Simulation summary

When F on O's site in amorphous In-Ga-Zn oxide (In:Ga:Zn = 4:1:1) is calculated with HISS (remark: a learned potential made the glass; not checked against measurements; a lower hop is often missed; one hop doesn't show how mobile it is), the standard deviation over sites of the lowest single-hop barrier (charge +1, F moves to another place) is 0.59 eV. When an ordered monolayer of the silanetriol C7H10O3Si (O-H* + R-Si(OH)3 → O-Si(OH)2R* + H2O, R = benzyl) on 4H-SiC(0001) slab whose top Si atoms each carry one OH is calculated with optB88-vdW on rev-vdW-DF2 geometries (remark: not checked against measurements; on the hexagonally stacked one of this polytype's two terraces; the silanes aren't cross-linked; a small difference, which magnifies errors), the reaction energy per added molecule (on going from 3.49 to 4.07 per nm², negative if favourable) is -0.3 eV and the reaction energy per added molecule (on going from 4.07 to 4.88 per nm², negative if favourable) is 3.2 eV. When the reaction Hf(N(CH3)2)2(Cp)* → Hf(N(CH3)2)2* + (Cp)* on Si-terminated HfSi(210) (axes b < c < a) is calculated with r²SCAN+rVV10//rev-vdW-DF2 (remark: this method puts whole depositions too far uphill), the reaction energy (each species adsorbed separately) is 0.99 eV. When a C atom (in C4H12NSi; bonded to 2 H, N and C; C-N 1.50 Å, C-C 1.53 Å) of the adsorbed product of the step O-H* + SiH2(NEt2)2 → O-SiH2(NEt2)* + HNEt2 on hydroxylated monoclinic HfO2(-111) slab carrying 2.3 terminal OH groups, 2.3 bridging OH groups and 2.3 H2O molecules per square nanometer of surface (adsorbate coverage of 0.76 per nm²) is calculated with r²SCAN+rVV10 (remark: the product may have lower forms), the bond length C-H is 1.09 Å and the height above the adsorbate-free surface's top heavy atom is 1.2 Å. When the bond-breaking step CH3OH* → CH2OH* + H* on oxygen-precovered iridium (111), 9.7 O nm⁻² (simulation cell of 1.03 nm² in the surface plane) is calculated with r²SCAN+rVV10//rev-vdW-DF2 (remark: not checked against measurements; the layer rearranges into a higher form than its reference, and a lower one may exist; the search may have missed a lower arrangement of the layer), the reaction energy (each species adsorbed separately) is 0.62 eV. We ran HSE06 ΔSCF on r²SCAN geometries on a Si_Al-Be_Al pair in AlN (charge 0, atom: Be with 4 N at 1.79 to 2.01 Å, part of the defect) (remark: such values missed their lab check, which had only other elements) and found that its core-level Be 1s binding-energy shift (relative to Be on Al's site at charge -1) is 0.69 eV. When the gas-phase abstraction Sc(MeCp)3 + OH → Sc(cyclo[C(CH2)CHCHCHCH])(MeCp)2 + H2O is calculated with PW6B95-D3(BJ)//ωB97X-D3(BJ) (remark: the same calculation in ωB97M-V missed its lab check on activation energies; the saddle lies below the separated products), the activation enthalpy at 298 K (from separated reactants, doublet path) is -168.1 kJ/mol. When a N_Se-Al_Zn pair in ZnSe (charge 0, C3v symmetry, local vibrational mode: the 2nd highest of 4, 2-fold degenerate) is calculated with PBEsol at r²SCAN's lattice, the harmonic wavenumber (64-site cell, one k-point) is 471 cm-1.